Simulation summary

Within DFT-PBEsol, tetragonal MgAg<sub>2</sub>SnS<sub>4</sub> in I-42m (remark: doubtful) is found to have a lattice thermal conductivity perpendicular to the c axis at room temperature of 1.273 W m⁻¹ K⁻¹ and an average lattice thermal conductivity of the isotopically pure crystal at room temperature of 1.181 W m⁻¹ K⁻¹.
Within DFT-HSE06, tetragonal Ag<sub>2</sub>ZnCl<sub>4</sub> in I-42m is found to have a calculated smallest direct gap of 3.929 eV and a directionally averaged hole effective mass (harmonic mean) of 1.229 m0.
orthorhombic AlPS<sub>4</sub> in I222 was studied in r2SCAN+D3(BJ), where its formation enthalpy equals -0.76 eV per atom.
Within DFT (LDA), orthorhombic Al<sub>5</sub>PAs<sub>2</sub>Sb<sub>2</sub> in Imm2 is found to have a volume of 24.1 A^3/atom.
Within DFT-PBEsol, YAl2N3 in Cmc21 (remark: without LO-TO splitting) is found to have a highest optical phonon frequency at Γ of 737 cm⁻¹.
orthorhombic GdScO<sub>3</sub> (+3% uniaxial strain along [100]) was studied in PBEsol+SOC, where its net spin moment equals 1.39 μ_B/atom.
NaBiSe2 in R-3m was studied in DFT-PBEsol (remark: doubtful), where its static dielectric constant κ equals 37.8.
trigonal GaAl<sub>3</sub>AsSb<sub>3</sub> in P3m1 was studied in HISS+SOC, where its volume equals 27.4 A^3/atom.
HfTiAg4Al2 in P-6m2 was studied in r2SCAN+SOC, where its calculated electronic band gap equals 0.00 eV.
Al2GaInP4 in #8 (-3% (001) biaxial strain) was studied in DFT-HSE06, where its calculated smallest direct gap equals 2.382 eV.
Pb2Zn3S2Se3 in R3m was studied in r2SCAN+rVV10+SOC (remark: doubtful: it includes the strain energy of another functional's geometry), where its formation enthalpy equals -0.63 eV per atom.
monoclinic Sc<sub>8</sub>Se<sub>7</sub>S<sub>5</sub> in C2 was studied in DFT-HSE06, where its calculated electronic band gap equals 1.42 eV.
Within DFT-r2SCAN, tetragonal YScIn<sub>2</sub>N<sub>4</sub> in P4mm is found to have a volume of 12.9 A^3/atom.
rhombohedral Ta<sub>2</sub>Ni<sub>3</sub>Ir in R-3m was studied in r2SCAN-L, where its formation enthalpy equals -0.32 eV per atom.
Within PET-OMat-S+D3(BJ) (machine-learned potential), Sc2Cl2I3Br in P1 is found to have a formation enthalpy of -1.92 eV per atom.
Within DFT-r2SCAN, tetragonal Pd<sub>7</sub>Tl in I4/mmm is found to have a formation enthalpy of -0.12 eV per atom.
trigonal Ti<sub>6</sub>N in P-31m was studied in MS-PBEl, where its electronic DOS in a window of about ±0.2 eV centered on the Fermi energy equals 0.733 states/eV per atom.
Ca3Sb2S4Te2 in R-3m (-0.75% biaxial strain in the (0001) plane) was studied in MACE-MPA-0+D3(BJ) (machine-learned potential), where its volume equals 25.6 A^3/atom.
cubic ZnPb<sub>3</sub>Te<sub>4</sub> in P-43m was studied in SevenNet-l3i5+D3(BJ) (machine-learned potential) (remark: doubtful: the cell and its end members may not have kept one structure), where its mixing energy relative to ZnTe and PbTe in the F-43m structure equals 6.546 meV atom⁻¹.
Within DFT-HSE06, tetragonal SrGaBS<sub>4</sub> in P4/nbm is found to have a calculated electronic band gap of 3.63 eV.
Within DFT-PBEsol, orthorhombic In<sub>4</sub>GaP<sub>4</sub>As in Imm2 (remark: without LO-TO splitting) is found to have a highest optical phonon frequency at Γ of 336 cm⁻¹.
L12 TiCo<sub>3</sub> in Pm-3m (+0.75% biaxial strain in the (001) plane) was studied in SOGGA, where its net spin moment equals 0.63 μ_B/atom.
trigonal H<sub>2</sub>AsPZrO<sub>6</sub> in P3 was studied in HSE06+D3, where its highest Γ-point phonon frequency of the simulation cell equals 2557 cm⁻¹.
Within DFT-PBEsol, trigonal AlSiP in P3m1 is found to have a volume of 20.4 A^3/atom.